DFT results

Task: estimate the scalar-relativistic MP2 result for an isolated pair of neutral F and Y atoms (lowest electronic state found, head-on collision, by centre-of-mass energy) (remark: not checked against measurements).
Answer: turning-point distance for a collision energy of 1 eV 1.390 Å, turning-point distance for a collision energy of 3 eV 1.351 Å, turning-point distance for a collision energy of 10 eV 1.249 Å, turning-point distance for a collision energy of 30 eV 1.083 Å, turning-point distance for a collision energy of 100 eV 0.860 Å and turning-point distance for a collision energy of 300 eV 0.662 Å

Q: What does transition-state theory on r2SCAN+rVV10 give for HfCl4 adsorbed on a full inhibitor layer of 1,3-dimethylimidazol-2-ylidene (bound by IMe → C5H7N2* + ½ H2; 3.4 per nm²), less one molecule per cell, on pristine W(110) (1.48 nm² supercell, gas pressure 10 Pa) (remark: not checked against measurements; a better pose may have been missed; with estimated vibrations)?
A: The lg θ$_{eq}$ for molecular adsorption at 250 °C, with no reactions considered is -7.1.

Task: estimate the B2GP-PLYP-D3(BJ)//ωB97X-D3(BJ) result for the gas-phase dissociative ionization e⁻ + BH3(CO) → BH3 + CO⁺ + 2 e⁻ (remark: not checked against measurements).
Answer: thermochemical threshold at 0 K 15.04 eV

Q: What does scalar-relativistic Hartree-Fock give for an isolated Br⁰–W⁰ atom pair (zero of energy at infinitely separated atoms, lowest electronic state obtained) (remark: not checked against measurements)?
A: The two-body interaction energy at 0.8 Å separation is 534.9 eV, the two-body interaction energy at 0.9 Å separation is 333.6 eV and the two-body interaction energy at 1 Å separation is 213.5 eV.

Q: What does harmonic transition-state theory on rev-vdW-DF2 give for CHCHCCH* → CHCCHC* + H* on Ru(10-15) (remark: this method missed its lab check on barriers)?
A: The log10 of the forward rate coefficient in s⁻¹ at 200 °C is 10.5, the log10 of the forward rate coefficient in s⁻¹ at 300 °C is 11.0, the log10 of the forward rate coefficient in s⁻¹ at 400 °C is 11.4 and the log10 of the reverse reaction rate per site in s⁻¹ at unit coverages and 300 °C is 8.4.

Q: What does rev-vdW-DF2 with HSE06 band edges give for an interstitial Mo atom ($\mathrm{Mo_{i}}$) in wurtzite CdS (using elemental reference phases for the atomic chemical potentials) (remark: a lower state may be missing; an unsure finite-size correction; not checked against measurements)?
A: The ΔH$_{f}$ (E$_{F}$ = E$_{VBM}$ + E$_{g}$/2) is 3.11 eV and the q minimizing the formation energy E$_{f}$(q) at E$_{F}$ = E$_{g}$/2 above the VBM is 3 e.

Task: estimate the PBEsol + dilute-defect thermodynamics result for a vacancy on the Si sublattice (VSi) in CoSi (P2$_{1}$3) (remark: not checked against measurements; it's magnetic in only some functionals).
Answer: E$_{f}$,eff (low T, stoichiometric composition) 1.82 eV

Task: estimate the rev-vdW-DF2//r2SCAN+rVV10 result for the reaction HfCl4 → HfCl4* (between the inhibitors) at a full inhibitor layer of (dimethylamino)trimethylsilane (bound by SiMe3(NMe2) + H* → SiC3H9* + C2H7N; 3.4 per nm²), less one molecule per cell, on amorphous InGaZnO$_{4}$ film surface with an areal OH density of 6.9/nm² (lateral cell area: 1.16 nm²) (remark: not checked against measurements; one patch of a glass that a learned potential made; the slab has a lower form).
Answer: reaction energy with the products still adsorbed, referenced to the separated reactants -1.78 eV

Task: estimate the r2SCAN+rVV10 result for V_O defect in the interface region of a-Al$_{2}$O$_{3}$ on a-In$_{3}$GaZn$_{2}$O$_{8}$ (6.6 Å into the amorphous In3GaZn2O8 from interface 2, total charge 0, reaction: the O vacancy + H2 → 2 H on its cations) (remark: one path at one site in one model; the H2 is bound to the site; an end point may not be fully relaxed; more than one step, with one saddle converged; not checked against measurements).
Answer: E$_{TS}$ − E$_{FS}$ 1.02 eV

Q: What does RPBE//rev-vdW-DF2 give for the reaction CH2C(CH2)O* → CH2C(CH)O* + H* on Pt(111)?
A: The energy barrier for the surface reaction from the adsorbed initial state is 0.82 eV.

Q: What does detailed balance with unit sticking on optB88-vdW//rev-vdW-DF2 give for Al(C$_{2}$H$_{5}$)$_{2}$Cl on the Al-terminated (110) surface of Al$_{3}$Ta (remark: the same calculation in rev-vdW-DF2 missed its lab check on binding energies; some starts fell apart, so it may be short-lived)?
A: The log10(k$_{des}$/s⁻¹) at 200 °C is 1.0, the log10(k$_{des}$/s⁻¹) at 300 °C is 4.0 and the log10(k$_{des}$/s⁻¹) at 400 °C is 6.1.

Q: What does B2GP-PLYP-D3(BJ)//ωB97X-D3(BJ) give for the gas-phase dissociative electron attachment e⁻ + CH2SiMe3 → CH3Si(CH2)CH3 + CH3⁻ (parent molecule: trimethylsilylmethyl radical) (remark: not checked against measurements)?
A: The thermochemical threshold at 0 K is 2.30 eV.

Task: estimate the LDA on r2SCAN+rVV10 geometries result for a free-standing (101) slab of tetragonal (P42/nmc) HfO$_{2}$ with 6 cation layers (hkl for a 3.6 × 3.6 × 5.2 Å cell, adsorbate-free, 2 Hf → Sc substitution + 1 O vacancy per 45 Å² cell, Sc in cation layer 1 from the surface) (remark: not checked against measurements; includes the doped film's leaving its phase).
Answer: solution energy (taking up bixbyite Sc2O3 and giving off monoclinic HfO2) -0.411 eV per Sc and change in vacuum-level discontinuity on dopant incorporation (surface near the dopants minus remote surface) 1.75 eV

Task: estimate the binary-encounter-Bethe (BEB) theory on Hartree-Fock orbitals with an ωB97M-V threshold result for gaseous WCl5(PMe3) (name: pentachloro(trimethylphosphine)tungsten) (remark: not checked against measurements; its ionization threshold is unsure; Hartree-Fock's electronic state may differ from DFT's).
Answer: total ionisation cross section σ$_{ion}$ for 10 eV electrons 0.168 Å², total ionisation cross section σ$_{ion}$ for 12 eV electrons 0.565 Å², total ionisation cross section σ$_{ion}$ for 15 eV electrons 3.33 Å², total ionisation cross section σ$_{ion}$ for 20 eV electrons 10.5 Å², total ionisation cross section σ$_{ion}$ for 30 eV electrons 20.6 Å² and total ionisation cross section σ$_{ion}$ for 50 eV electrons 29.0 Å²

Q: What does DFT-HSE06 give for interstitial H near the interface of Si3N4 on Si(001) (0.2 Å into the Si from interface 2, bonded to 1 N at charge +1, bonded to 1 Si at charge -1) (remark: one site in one model; this method missed its lab check)?
A: The isotropic hyperfine coupling constant A$_{iso}$ of the 14N nucleus with the most spin density, charge state 0 is 21.5 MHz.

Q: What does HSE06 + Boltzmann transport with a constant mean free path give for CsHg (P-1) (r2SCAN-relaxed structure, a < b < c) (remark: the same calculation in r2SCAN missed its lab check; the mean Hall coefficient's sign depends on the scattering that is assumed)?
A: The orientation-averaged normal Hall coefficient at 295 K (low field, negative for n-type conduction) is 3.19 ×10⁻¹⁰ m³/C.

Q: What does HSE06-D3(BJ)//r2SCAN+rVV10 give for Ge2H6 adsorbed on Si(100)-(2×1) with two Cl per dimer, one on each dimer atom (lateral cell area: 1.18 nm²) (remark: not checked against measurements)?
A: The ΔE$_{ads}$ for the molecularly adsorbed state (negative = stable) is -0.32 eV.

Q: What does RPBE ΔSCF on r2SCAN+rVV10 geometries give for a surface Ru atom (bonded to H, 6 Al and 4 Ru; 0.1 Å above the adsorbate-free surface's top heavy atom) beside intact adsorbed Pt(MeCp)Me3 on pristine RuAl(110) (surface concentration Γ = 1.00 nm⁻²) (remark: its lab check passed, but had no case like this; partly dissociated, with a bond stretched by over 18%; at best metastable, as a reacted form is lower)?
A: The Ru 3d5/2 binding energy shift relative to the substrate peak is -0.14 eV.

Task: estimate the r2SCAN-D4//PBE0-D3(BJ) result for the gas-phase reaction Ga(NMe2)3 + H2S → Ga(NMe2)2(SH) + HNMe2 (remark: not checked against measurements).
Answer: ΔH$_{rxn}$ at 298 K -58.8 kJ/mol

Q: What does DFT-r2SCAN give for an extra Mg atom in amorphous LaAlO3 (charge +2, mean over cells) (remark: a learned potential made the glass)?
A: The QTAIM charge of Mg at the transition state of migration is 1.73 e, the net spin moment at the migration saddle point is 0 Bohr magnetons, the d$_{min}$(Mg–X), X = any atom, migration saddle point is 1.88 Å and the glass strain energy at the top of the migration barrier is 4.70 eV.

Task: estimate the DFT-r2SCAN result for an O atom (bonded to 1 In, 1 Ga and 2 Zn; 3.75 Å from the defect) at interstitial H (charge +1; as a hydroxyl; nearest metals Ga at 2.4 Å, Zn at 2.5 Å, Zn at 2.8 Å, Zn at 2.9 Å and Zn at 2.9 Å) in amorphous multicomponent oxide with In, Ga and Zn cations in a mole ratio of 1:3:2 (remark: not checked against measurements; a learned potential made the glass; without the cell's charged background, about 0.2 eV higher per unit of positive charge; with the core hole its sign may differ).
Answer: O 1s binding energy shift in the initial-state approximation, relative to the O mean in the pristine film 0.27 eV and initial-state O 1s core-level binding energy shift relative to the same atom in the defect-free structure 0.01 eV

Task: estimate the r2SCAN + spin-orbit coupling + Boltzmann transport with a constant relaxation time result for Zr5CuSn3 (P63/mcm) (r2SCAN structure) (remark: the same calculation in r2SCAN missed its lab check on Hall coefficients for a constant mean free path; a component's sign depends on the scattering that is assumed; may not be converged; so anisotropic that a polycrystal's value can lie far from the mean).
Answer: weak-field ordinary Hall coefficient at 295 K with the magnetic field along the a axis -1.15 ×10⁻¹⁰ m³/C, initial slope dρ_H/dB of the ordinary Hall resistivity at 295 K for B ∥ c (negative if electron-like) 3.08 ×10⁻¹⁰ m³/C and orientation-averaged normal Hall coefficient at 295 K (low field, negative for n-type conduction) 0.259 ×10⁻¹⁰ m³/C

Q: What does scalar-relativistic LDA give for an isolated Cr⁰–Ag⁰ atom pair (zero of energy at infinitely separated atoms, lowest electronic state obtained) (remark: not checked against measurements)?
A: The two-body interaction energy at 0.25 Å separation is 11433.9 eV, the two-body interaction energy at 0.3 Å separation is 7373.8 eV, the two-body interaction energy at 0.35 Å separation is 4953.0 eV, the two-body interaction energy at 0.4 Å separation is 3453.0 eV, the two-body interaction energy at 0.45 Å separation is 2478.9 eV and the two-body interaction energy at 0.5 Å separation is 1829.5 eV.

Q: What does r2SCAN+rVV10 on rev-vdW-DF2 geometries give for an ordered monolayer of the thiol C4H10S (R-SH → RS* + ½ H2, R = butyl) on clean TiN(100) (packing density 4.48 molecules/nm², 2 per supercell) (remark: not checked against measurements)?
A: The ΔE$_{rxn}$ per molecule (vs uncoated surface + gas, negative if favourable) is -1.57 eV and the substrate workfunction (WF) before SAM deposition is 2.78 eV.

Q: What does PBE0-D3(BJ)//ωB97X-D3(BJ) give for gaseous W(tBu)Cl5 (name: (tert-butyl)pentachlorotungsten) (remark: not checked against measurements)?
A: The ionization energy without geometry relaxation is 9.20 eV, the AIE (cation rearranges) is 6.70 eV, the vertical first electron affinity is 3.32 eV, the adiabatic electron affinity is 3.62 eV and the first VDE of the corresponding monoanion is 3.81 eV.

Task: estimate the B2GP-PLYP-D3(BJ)//ωB97X-D3(BJ) result for the gas-phase dissociative ionization e⁻ + Rh(CO)2(NO) → Rh(CO)2 + NO⁺ + 2 e⁻ (remark: not checked against measurements).
Answer: thermochemical threshold at 0 K 11.54 eV

Task: estimate the DFT-r2SCAN result for Te-doped t-HfO$_{2}$ (P42/nmc, 3.12% Te on cation sites) (zero external stress, random alloy modelled by one Hf$_{31}$TeO$_{64}$ SQS) (remark: the same calculation in r2SCAN+rVV10 missed its lab check; the tetragonal cell is distorted, and is tetragonal only on average; the cell is held, and may deform if free; linear only in small fields; functionals disagree widely).
Answer: average clamped static dielectric constant 36.5, minimum principal value of the static relative permittivity tensor at fixed strain 20.9, intermediate principal clamped static permittivity ε^S 37.3 and largest principal static dielectric constant at fixed strain 51.3

Task: estimate the harmonic transition-state theory on optB88-vdW//rev-vdW-DF2 result for CH$_{2}$OH* → CH$_{2}$* + OH* on Al/Sc-terminated Al$_{3}$Sc(111) (remark: the same calculation in rev-vdW-DF2 missed its lab check on barriers).
Answer: log10 of the forward rate coefficient in s⁻¹ at 200 °C 8.0, log10 of the forward rate coefficient in s⁻¹ at 300 °C 8.8, log10 of the forward rate coefficient in s⁻¹ at 400 °C 9.4 and log10 of the reverse reaction rate per site in s⁻¹ at unit coverages and 300 °C -9.1

Task: estimate the ωB97M-V with measured sublimation enthalpies and rev-vdW-DF2's formation energy of the solid result for the reaction Ti(N(CH3)2)2Cl2(g) + Si3H8(g) → TiSi2(s) + 2 CH3NCH2(g) + SiCl2(g) + 5 H2(g) (remark: this method missed its lab check).
Answer: ΔH$_{rxn}$(298 K) 2.55 eV

Task: estimate the CCSD(T)//ωB97X-D3(BJ) result for the gas-phase dissociative electron attachment e⁻ + Mo(C4H6)(CO) → Mo(C4H6)⁻ + CO (ligand: butadiene) (remark: not checked against measurements; some of this molecule's thresholds have a large triples correction; a ground state's spin is unsure).
Answer: thermochemical threshold at 0 K 1.48 eV

Task: estimate the B2GP-PLYP-D3(BJ)//ωB97X-D3(BJ) result for gaseous IrO(OH)2 (name: dihydroxooxoiridium) (remark: not checked against measurements).
Answer: ionization energy without geometry relaxation 9.18 eV, adiabatic ionisation energy 9.05 eV and vertical first electron affinity 1.30 eV

Q: What does r2SCAN + T-matrix give for a Ca substitutional on Ga (CaGa) in zincblende GaAs (q = -1) (remark: not checked against measurements; the defect's scattering is probably a little low; a weak resonance can come from the cell's size)?
A: The resonance frequency for phonon scattering is 1.4 THz.